{"formula": "monoclinic HfZrH4", "sg": "C2/m, monoclinic", "xc": "revPBE", "density of states at the Fermi level [states/eV per atom]": 0.185}
{"formula": "rhombohedral TaZrC2", "sg": "R-3m, rhombohedral", "xc": "WC", "density of states at the Fermi level [states/eV per atom]": 0.290, "Fermi velocity averaged over the Fermi surface [10⁵ m/s]": 7.728}
{"formula": "TiVSi2", "sg": "Cmmm", "case": "at 8 GPa", "xc": "LAK", "density of states at the Fermi level [states/eV per atom]": 0.563}
{"formula": "rhombohedral NbScC2", "sg": "R-3m, rhombohedral", "case": "(0001) in-plane biaxial strain of +1%", "xc": "r²SCAN", "density of states at the Fermi level [states/eV per atom]": 0.136}